Crystal	Symmetry	Case	Method	Remark	Result
VMn2Zn	P4/mmm	-	DFT (r2SCAN)	doubtful; without LO-TO splitting	top zone-centre optical mode 242 cm-1
TiMg2SiN4	Pmn21	As_N defect (site 1 of 3), site fraction 1/16	hybrid DFT (HSE06)	-	computed max. energy gap near EF 2.316 eV; computed energy gap between occupied and unoccupied states 2.316 eV
CdSn5Te6	C2/m	Bi substituting for Sn (site 1 of 3), 1 in 15	hybrid DFT (HSE06)	doubtful: it includes the strain energy of another functional's geometry	ΔE_sub 0.5 eV
Ni6IrCa3B2	C2/m	Ga_B defect, site fraction 1/6	BEEF-vdW	doubtful: it includes the strain energy of another functional's geometry	ΔE_sub 1.0 eV
AlRuTi4N2	P-6m2	-	DFT (PBEsol)	-	density of electronic states g(E) within roughly 0.4 eV on either side of the Fermi level 0.540 states/eV per atom
Cu3Sr2S3O2	Imm2	-	v2-sregTM	-	computed band gap 0.0 eV
Mg2SiO4	P-3m1	Rh substituting for Mg (site 1 of 2), 1 in 12	SCAN+rVV10	-	net μ_spin per cell 1 μ_B; largest on-site spin moment 0.894 μ_B
Cu5Pt3	Cmmm	Zn_Cu defect (site 1 of 3), site fraction 1/20	DFT (PBEsol)	-	ΔE_sub -0.8 eV
V2Cu2MgO8	C2/m	Hf_V defect, site fraction 1/4	BEEF-vdW	not the ground state; doubtful: it includes the strain energy of another functional's geometry	ΔE_sub -1.7 eV
Ga2Al2NP3	Cm	(010) surface, 5.5 Å film	hybrid DFT (HSE06)	-	surface energy per unit area 0.9 J/m2
V2Mg2O7(110) surface	C2/m	film thickness 15.1 Å	DFT (PBEsol)	-	ionization potential (IP) 7.4 eV
Ca2SrO3(10-10) surface	P-3m1	film thickness 9.0 Å	TPSS	-	computed minimum direct energy gap 0.788 eV